First-principles data

intermetallic Nb₂Ni₂Pd (space group P4/mbm) was studied in DFT (r2SCAN), where its mean Bader charge (Nb) equals 1.30 e, its mean Bader charge (Ni) equals -0.89 e and its mean Bader charge (Pd) equals -0.82 e.